α-cristobalite SiO2(101) with 4.9 single silanols per nm², reaction O-Sn(NMe2)(OH)2* + H2O → O-Sn(OH)3* + HNMe2 (co-reactant's ligand exchange; following O-H* + Sn(NMe2)4 → O-Sn(NMe2)3* + HNMe2 and then O-Sn(NMe2)3* + H2O → O-Sn(NMe2)2(OH)* + HNMe2 and then O-Sn(NMe2)2(OH)* + H2O → O-Sn(NMe2)(OH)2* + HNMe2; the grafted Sn is bonded to one O of the surface), 1.63 nm² cell by transition-state theory on rev-vdW-DF2//r²SCAN+rVV10 (remark: r2SCAN+rVV10 missed its lab check on barriers; the products lie above the transition state) => log10 of the rate constant of crossing the barrier in s⁻¹ (from the adsorbed state, 100 °C) 11.6, log10 of the rate constant of crossing the barrier in s⁻¹ (from the adsorbed state, 200 °C) 11.9, log10 of the rate constant of crossing the barrier in s⁻¹ (from the adsorbed state, 300 °C) 12.0, log10 of the rate constant of crossing the barrier in s⁻¹ (from the adsorbed state, 400 °C) 12.2
β-Si3N4(0001) with respective NH2 and NH surface densities of 6.0 and 6.0 nm⁻², reaction N-H* + SnCl4 → N-SnCl3* + HCl (first ligand exchange), 1.50 nm² cell by transition-state theory on r²SCAN+rVV10 (remark: this method missed its lab check on barriers) => log10 of the rate constant of crossing the barrier in s⁻¹ (from the adsorbed state, 400 °C) 2.4
clean Ge(111)-2×2 adatom surface, reaction Al(CH3)3(g) → Al(CH3)2* + CH3* (dissociative adsorption; Al(CH3)2 goes to the Ge rest atom and CH3 to the Ge adatom) at an adatom and the nearest rest atom (bare Ge and bare Ge), 1.66 nm² cell by transition-state theory on r²SCAN+rVV10 (remark: this method missed its lab check on barriers) => log10 of the rate constant of crossing the barrier in s⁻¹ (from the adsorbed state, 300 °C) 9.4, log10 of the rate constant of crossing the barrier in s⁻¹ (from the adsorbed state, 400 °C) 9.8, log10 of the rate constant of crossing the barrier in s⁻¹ (from the adsorbed state, 500 °C) 10.2
clean surface of amorphous Al2O3, ligand transfer O* + TiF4 → O-TiF3* + F*, which hands F to a top Al atom (originally bonded to 3 O), 1.11 nm² cell by transition-state theory on RPBE//r²SCAN+rVV10 (remark: not checked against measurements; a higher saddle may lie on the way; one patch of a glass that a learned potential made) => log10 of the rate constant of crossing the barrier in s⁻¹ (from the adsorbed state, 150 °C) 4.2, log10 of the rate constant of crossing the barrier in s⁻¹ (from the adsorbed state, 250 °C) 5.8, log10 of the rate constant of crossing the barrier in s⁻¹ (from the adsorbed state, 350 °C) 6.9